Simulation summary

HSE06@PBE run on bismuth tungsten oxide (Bi2WO6) (space group Aea2), -1.6% uniaxial strain along [001] finished: calculated direct gap E_g,dir = 3.243 eV
RPBE run on Cs2Ca2Cl5Br (space group Cmmm) (remark: doubtful: it includes the strain energy of another functional's geometry) finished: ΔE_f = -2.18 eV atom⁻¹
DFT-LDA run on Co-Au-Cu-In compound CoAuCuIn (space group F-43m), -3.6% biaxial strain in the (110) plane, other dimensions held finished: mean NN distance = 2.529 angstrom, shortest In–X distance (X in the first shell) = 2.527 angstrom, maximum first-shell bond length around indium = 2.600 angstrom
SevenNet-0+D3(BJ) (machine-learned potential) run on Cd2Mn2SeTe3 (space group Cm) finished: mean atomic volume = 30.9 A^3/atom
rev-vdW-DF2 run on FeNbSe4 (space group P2/m), at 3 GPa finished: maximum first-shell bond length around iron = 2.455 angstrom, relative volume change = -6.298 %
rev-vdW-DF2 run on hexagonal Ge2Sb2Te5 (space group P-3m1), +2.4% shear strain between [0001] and [1-100] finished: mean NN distance = 2.983 angstrom, shortest Ge–X distance (X in the first shell) = 2.963 angstrom, maximum first-shell bond length around germanium = 3.016 angstrom
MACE-MPA-0 (machine-learned potential) run on La2CdSiO6 (space group P4/mmm) finished: mean atomic volume = 12.8 A^3/atom
DFT (PBEsol) run on strontium zinc germanide (SrZn2Ge2) (space group I4/mmm) finished: mean atomic volume = 19.9 A^3/atom
PBE+U run on sodium manganese oxide (NaMn5O8) (space group Pmna) finished: highest spin magnetic moment among all atomic sites = 4.520 μB
DFT (PBEsol) run on HfTi3Si3Ge (space group Pm) finished: ΔE_f = -0.80 eV atom⁻¹
r2SCAN meta-GGA run on copper gallium aluminum oxide (Cu2GaAlO4) (space group P-3m1) finished: Voigt–Reuss–Hill shear modulus = 76.26 GPa, polycrystalline Young's modulus (Hill) = 200.7 GPa, elastic stiffness c11 = 286.1 GPa, elastic stiffness c12 = 88.29 GPa, elastic stiffness c13 = 100.5 GPa
HSE06 hybrid DFT run on GeCr2SiSe6 (space group R3) finished: net spin moment = 0.60 μ_B/atom